Calculated properties

With r2SCAN-D4//ωB97X-D3(BJ), we obtain for gaseous IrF5 (name: iridium pentafluoride) (remark: the singlet is spin-contaminated, so the true gap is probably about twice this) an electronic energy of the singlet relative to the triplet of 0.24 eV.
With r2SCAN, we obtain for silicon dioxide(0001) surface (space group P3_121) (α-quartz structure, 16.2 Å slab, relaxed in the 1×1 cell, cut between atomic planes 0.54 Å apart, with O outermost on both sides, for the O atom 0.09 Å below the outermost atom) (remark: may depend on the slab's thickness; the slab may have begun to change phase, so it may depend on the thickness) an outward displacement from the bulk site of 0.73 Å, a lateral displacement from the bulk site of 0.96 Å, a Bader charge of -1.62 e and a shortest O-Si distance of 1.605 Å.